[v2-sregTM] Nb5Pd in P4/mmm: density of states within about 0.2 eV of the Fermi level = 1.081 states/eV per atom
[DFT (LDA)] cubic Laves phase Pt2Pu (remark: doubtful: the average over energy may be far from the value at the Fermi level itself, and can even change the other way): density of states within about 0.2 eV of the Fermi level = 2.612 states/eV per atom
[WC] tetragonal MoNi4Pt4 in No. 139: density of states within about 0.2 eV of the Fermi level = 1.263 states/eV per atom
[DFT-HSE06] Ni2Cu2Al3 in I4mm, +2.4% biaxial strain in the (001) plane, other dimensions held: density of states within about 0.2 eV of the Fermi level = 0.254 states/eV per atom, energy relative to the unstrained cell = 12.90 meV/atom, mean in-plane stress, positive in tension = 6.583 GPa
[DFT-PBEsol] B20 rhodium germanide: density of states within about 0.2 eV of the Fermi level = 0.268 states/eV per atom, energy relative to the Pnma structure = 33.17 meV/atom
[DFT-HSE06] PbS in Pm-3m: density of states within about 0.2 eV of the Fermi level = 0.153 states/eV per atom, mean Fermi velocity = 3.907 10⁵ m/s
[SCAN] hexagonal Au3In3Pd2 in No. 189: density of states within about 0.2 eV of the Fermi level = 0.209 states/eV per atom
[MS-B86bl] tetragonal CoGaSc2 in No. 123: density of states within about 0.2 eV of the Fermi level = 0.472 states/eV per atom, mean Fermi velocity = 4.420 10⁵ m/s, spin polarisation near the Fermi level = 15.74 %, largest spin moment on one atom = 1.386 μB
[SG4] tetragonal Co2Si2Ta in No. 139, +2.4% biaxial strain parallel to (100): density of states within about 0.2 eV of the Fermi level = 0.487 states/eV per atom, energy relative to the unstrained cell = 15.99 meV/atom, mean in-plane stress, positive in tension = 8.349 GPa
[DFT-HSE06] Cu2NiSn3 in Cmmm: density of states within about 0.2 eV of the Fermi level = 0.312 states/eV per atom
[DFT-r2SCAN] CrRh4NiAl2 in P4/mmm: density of states within about 0.2 eV of the Fermi level = 0.875 states/eV per atom, spin polarisation near the Fermi level = -6.69 %, largest spin moment on one atom = 2.837 μB
[DFT (LDA)] MnCo2Al5 in I4/mmm: density of states within about 0.2 eV of the Fermi level = 0.436 states/eV per atom, spin polarisation near the Fermi level = 35.61 %, largest spin moment on one atom = 1.921 μB
[GAM] hexagonal AsC2Fe4Se in No. 187 (remark: doubtful: it relaxed to a cell whose proportions differ from the given one's by over 8%): density of states within about 0.2 eV of the Fermi level = 0.843 states/eV per atom, spin polarisation near the Fermi level = -61.53 %, largest spin moment on one atom = 2.176 μB
[DFT (LDA)] hexagonal Ir6TiV in No. 187: density of states within about 0.2 eV of the Fermi level = 0.596 states/eV per atom
[DFT (LDA)] tetragonal ordered Ta0.1Nb0.9 in No. 123 (remark: doubtful: the k-mesh, or the interpolation on it, may be too coarse): density of states within about 0.2 eV of the Fermi level = 1.586 states/eV per atom
[MS-PBEl] AlCTi2 MAX phase: density of states within about 0.2 eV of the Fermi level = 0.330 states/eV per atom
[WC] tetragonal Pt2Sn2Y in No. 139: density of states within about 0.2 eV of the Fermi level = 0.514 states/eV per atom
[optB86b-vdW] monoclinic C3Nb2Ru2 in No. 12: density of states within about 0.2 eV of the Fermi level = 0.378 states/eV per atom
[LDA (VWN)] NiAs-type cobalt arsenide: density of states within about 0.2 eV of the Fermi level = 0.634 states/eV per atom, mean Fermi velocity = 4.810 10⁵ m/s
[WC] tetragonal LuNiRh2 in No. 123: density of states within about 0.2 eV of the Fermi level = 1.210 states/eV per atom, mean Fermi velocity = 3.106 10⁵ m/s
[vdW-DF2] trigonal Mo4NiRu in No. 156: density of states within about 0.2 eV of the Fermi level = 0.991 states/eV per atom
[DFT (LDA)] orthorhombic GePZr3 in No. 63: density of states within about 0.2 eV of the Fermi level = 0.695 states/eV per atom
[DFT-PBEsol] gamma-TiAl in P4/mmm, -0.5% uniaxial strain along [001]: density of states within about 0.2 eV of the Fermi level = 0.911 states/eV per atom, mean Fermi velocity = 3.664 10⁵ m/s, energy relative to the unstrained cell = 0.125 meV/atom, uniaxial stress, positive in tension = -0.612 GPa
[DFT-HSE06] Co2Ag2Ir3 in Cm (remark: doubtful: it relaxed to a cell whose proportions differ from the given one's by over 8%): density of states within about 0.2 eV of the Fermi level = 0.327 states/eV per atom, spin polarisation near the Fermi level = -3.30 %, largest spin moment on one atom = 2.345 μB
[DFT-PBEsol] MnSi in Pm-3m: density of states within about 0.2 eV of the Fermi level = 0.969 states/eV per atom, mean Fermi velocity = 3.949 10⁵ m/s
[r²SCAN+rVV10] tetragonal CLaSi2V2 in No. 123: density of states within about 0.2 eV of the Fermi level = 0.579 states/eV per atom
[DFT-PBEsol] ErLi2Au3 in P4/mmm, on the lattice of LaLi2Au3: density of states within about 0.2 eV of the Fermi level = 1.609 states/eV per atom, spin polarisation near the Fermi level = -81.02 %, largest spin moment on one atom = 2.419 μB
[SCAN] orthorhombic CGeSi5Sn in No. 16, +1.5% strain applied along the [001] axis: density of states within about 0.2 eV of the Fermi level = 0.112 states/eV per atom
[DFT-r2SCAN] cubic CInYb3 in No. 221, -1.5% strain along the [111] axis, no transverse cell relaxation: density of states within about 0.2 eV of the Fermi level = 1.379 states/eV per atom, energy relative to the unstrained cell = 1.361 meV/atom, uniaxial stress, positive in tension = -1.128 GPa
[DFT-HSE06] tetragonal HfNi2Si2 in No. 139, -1.5% strain applied along the [100] axis: density of states within about 0.2 eV of the Fermi level = 0.324 states/eV per atom
[DFT-r2SCAN] LaNiAl in P-62m, +2.4% biaxial strain in the (0001) plane, other dimensions held: density of states within about 0.2 eV of the Fermi level = 0.740 states/eV per atom, energy relative to the unstrained cell = 10.14 meV/atom, mean in-plane stress, positive in tension = 3.260 GPa
[DFT-r2SCAN] tetragonal CoMnRu2 in No. 139 (remark: not the ground state): density of states within about 0.2 eV of the Fermi level = 1.165 states/eV per atom, mean Fermi velocity = 3.626 10⁵ m/s, spin polarisation near the Fermi level = 13.48 %, largest spin moment on one atom = 2.905 μB